Computed values

## an isolated pair of neutral Li and Mo atoms, lowest electronic state found, spin-unrestricted
scalar-relativistic r2SCAN results
expectation value of S² (1.4 Å apart): 3.75
expectation value of S² (1.5 Å apart): 8.76
expectation value of S² (1.6 Å apart): 8.77
expectation value of S² (1.8 Å apart): 8.91
expectation value of S² (2 Å apart): 8.91
expectation value of S² (2.2 Å apart): 8.93

## neutral Mn atom interacting with a neutral I atom in vacuum, classical trajectories on the repulsive branch of the lowest potential curve found, at the stated c.m. energy
scalar-relativistic ωB97M-V results
remark: not checked against measurements
momentum-transfer cross section (at 100 eV): 4.64 Å²
momentum-transfer cross section (at 300 eV): 2.86 Å²
momentum-transfer cross section (at 1000 eV): 1.50 Å²
momentum-transfer cross section (at 3000 eV): 0.788 Å²